Simulation summary

r²SCAN gives a neutral Sb-on-Al antisite defect in Al3 Sb3 Ti10 (space group P-62m, no. 189) (32-atom cell, from the pure elements) a formation energy E_f of -0.6 eV.

r²SCAN gives P substituting for C (next to 3 Hf, 1 Nb and 2 Ta) in Hf3Ta4NbC8 (space group P2/m) (1 in 16) a lattice constant a of 6.476 Å, a unit cell dimension b of 3.231 Å, a lattice constant c of 9.114 Å, a mean dopant-site bond length (CN = 6) of 2.422 Å and a per-atom volume change ΔV/V0 of 2.903 %.

optPBE-vdW gives Ni4Al (space group Imma) a DOS within ~0.2 eV of EF of 1.068 states/eV per atom, a spin polarisation near the Fermi level of -17.04 % and a maximum local spin moment of 0.136 Bohr magnetons.

r²SCAN predicts that Bi substituting for Al (next to 5 Al and 6 Cu) in eta2-AlCu (space group C2/m) (1 in 15) has a DOS within ~0.4 eV of EF of 0.235 states/eV per atom.

HISS+SOC predicts that a (11-20) slab of ordered Cd0.2Zn0.8S0.4Te0.6 (space group R3m, no. 160) (8.3 Å film) (remark: doubtful: it includes the strain energy of another functional's geometry) has a surface energy per unit area of 0.3 J/m².

HSE06+D3 gives a sheet of P2 S6 Ti1 (space group R3, no. 146) (1 layer) a cleavage energy Ecl of 0.2 J/m².

TASK gives a Pt dopant on an Ag site (site 2 of 8) in Ag8 Cu1 In5 (space group P3m1, no. 156) (4.17% Pt) (remark: doubtful: the cells may differ in a second way, such as a distortion that only some of them made, so their differences needn't come from the stated change) a DOS within ~0.4 eV of EF of 0.269 states/eV per atom.

PBEsol predicts that AgAu3Al2 (space group Amm2) has a DOS within ~0.4 eV of EF of 0.233 states/eV per atom.

HSE06 predicts that a sheet of As2 F12 Mn1 (space group P-1, no. 2) (1 layer) has a maximum local spin moment of 4.481 Bohr magnetons.

HSE06 gives Ag1 In4 Zr5 (space group P4/mmm, no. 123) (remark: doubtful: it includes the strain energy of another functional's geometry) an E_f of -0.3 eV atom⁻¹.

HSE06 gives a (010) slab of Ag2 S3 Sb1 (space group Imm2, no. 44) (11.8 Å film) an electron work function of 5.6 eV.

PBEsol gives a sheet of As1 P3 (remark: doubtful) an electron affinity χ of 4.0 eV.

r²SCAN predicts that MgHf5N6 (space group C2/m) has a DOS within ~0.4 eV of EF of 0.219 states/eV per atom.

HSE12s predicts that a Ge dopant on a C site (site 4 of 8) in C8 Mo1 Si3 Ta4 (space group P3m1, no. 156) (1 in 24) has a DOS within ~0.4 eV of EF of 0.294 states/eV per atom.

vdW-DF2 predicts that a (100) slab of Ga1 N4 P1 Zn2 (space group I-4, no. 82) (4.5 Å film) has an electron affinity χ of 5.4 eV.

vdW-DF3-opt2 predicts that a neutral Ga interstitial in Ca2 Ga2 Sr1 Zn2 (space group R-3m, no. 166) (28-atom cell) has a DOS within ~0.4 eV of EF of 0.429 states/eV per atom.